MACE-MPA-0 (machine-learned potential) gives a Ta5Ru3(110) slab (space group P4/mmm) (d_slab = 6.7 Å) a surface energy per unit area of 2.31 J/m².
rMS-RPBEl gives the (110) surface of TaPtAl (space group F-43m) (10.6 Å film) a work function Φ of 4.15 eV.
HSE predicts that Te substituting for Br in KIBr2 (space group R-3m) (1 in 14) has a calculated energy separation between the highest filled and lowest empty states of 0.998 eV, a total magnetic moment per cell of 1 μB and a largest on-site spin moment of 0.542 μB.
r²SCAN+rVV10 gives a MgLa2NbO6(11-20) slab (space group R-3) (d_slab = 5.7 Å) an electron affinity of 2.99 eV.
HSE12 gives Pb8Se3Te2S3 (space group P2/m) an onset of the high-absorption region (α ≥ 10/μm) of 1.835 eV, an optical reflectivity at a wavelength of 589 nm of 47.45 %, a refractive index at a wavelength of 589 nm of 5.267, a 589 nm extinction coefficient of 0.901, a refractive index at a wavelength of 193 nm of 0.780 and a 193 nm extinction coefficient of 1.588.
MGGAC predicts that Sc8C5 (space group C2/m) has a DOS within ~0.4 eV of E_F of 0.414 states/eV per atom.
GGA-PBEsol predicts that neutral hydrogen in an interstitial position (H_i) in Ba2Pd3Ga4Sn (space group C222) (calculated in a cell of 30 atoms) has a DOS within ~0.4 eV of E_F of 0.489 states/eV per atom.
HSE predicts that a HgGa4As4S(11-20) slab (space group R3m) (d_slab = 6.0 Å) has an ionisation energy of 5.65 eV.
mBEEF gives a freestanding sheet of BiSF (space group P3m1) (layer count 2) (remark: doubtful) an electron affinity of 6.16 eV.
HSE06@PBE predicts that NaMoO3F (space group P21/m) has a calculated smallest direct gap of 5.118 eV.
r²SCAN+D4+SOC predicts that Cd2Zn4SeTe5 (space group P1) has a calculated largest gap near E_F of 0.796 eV and a calculated energy separation between the highest filled and lowest empty states of 0.796 eV.
HSE12s gives Ni5O8 (space group C2/m) (remark: not the ground state) a calculated band gap of 1.41 eV.
SevenNet-l3i5 (machine-learned potential) gives a neutral calcium vacancy (V_Ca) in CaPtGa (space group P-6m2) (supercell size: 36 atoms, reference: pure elements) (remark: doubtful: it relaxed to a cell whose proportions differ from the given one's by over 8%) a formation enthalpy of 2.70 eV.
HSE gives a Hf2TiGa2(100) slab (space group P4/mbm) (d_slab = 6.9 Å) a calculated band gap of 0.00 eV.
GGA-PBEsol predicts that Au2AgInSb (space group P3m1) has a DOS within ~0.2 eV of E_F of 0.364 states/eV per atom, an elastic stiffness coefficient c11 of 100.1 GPa, an elastic stiffness coefficient c12 of 83.28 GPa, an elastic stiffness coefficient c13 of 82.34 GPa, an elastic stiffness coefficient c33 of 91.56 GPa and an elastic stiffness coefficient c44 of 17.48 GPa.
vdW-DF-C09 predicts that a neutral gallium vacancy (V_Ga) (site 2 of 5) in Ga5Al2As2Sb5 (space group P1) (supercell size: 28 atoms, reference: pure elements) (remark: doubtful: it includes the strain energy of another functional's geometry) has a formation enthalpy of 2.29 eV.
HSE predicts that a Pb4CdS5(001) slab (space group I4/m) (d_slab = 8.8 Å) has a calculated band gap of 1.84 eV.
mBEEF predicts that neutral oxygen in an interstitial position (O_i) in In2AlP2As (space group Cm) (supercell size: 36 atoms, reference: pure elements) (remark: doubtful: it includes the strain energy of another functional's geometry) has a formation enthalpy of -2.64 eV.
PBEsol+DMFT predicts that the (010) surface of Fe5As (space group Cmmm) (5.9 Å film) has a maximum long-time d-shell magnetic moment in the paramagnetic phase of 2.453 μB and a largest instantaneous d-electron local moment of 2.698 μB.
r²SCAN+SOC gives the (11-20) surface of AlNbCN (space group P3m1) (4.8 Å film) a DOS within ~0.2 eV of E_F of 0.235 states/eV per atom.
MACE-MPA-0 (machine-learned potential) gives Fe substituting for Ni (site 2 of 3) in MgHf2Ni9 (space group C2/m) (1 in 27) a ΔE_sub of 0.18 eV.
GGA-PBEsol gives a Cs2MoO2S2(001) slab (space group C2/c) (d_slab = 8.7 Å) a surface energy per unit area of 0.12 J/m².
r²SCAN predicts that Pd substituting for Ni (next to 8 Cu and 2 Ni) in YNi3Cu9 (space group P-1) (1 in 6) has a lattice parameter along the a axis of 4.835 Å, a cell length b of 6.330 Å, a lattice constant c of 6.320 Å, an avg. dopant–NN distance (10 neighbors) of 2.531 Å and a relative change in mean atomic volume of 2.020 %.
SOGGA gives Sb substituting for Ge in Ni5Ge3 (space group P63/mcm) (1 in 12) a DOS within ~0.4 eV of E_F of 0.437 states/eV per atom.